Computed values

We ran GGA-PBEsol on Co4AgRuAl4 (space group P2/m) and found that its mixing energy relative to Co2AgAl2 and Co2RuAl2 in the R-3m structure is 34.67 meV per atom, its Poisson's ratio from the Hill-averaged bulk and shear moduli is 0.333, its isotropic aggregate V_P is 5.859 km/s, its transverse acoustic velocity v_T in polycrystalline form is 2.935 km/s and its θ_D from elastic constants is 418.1 K.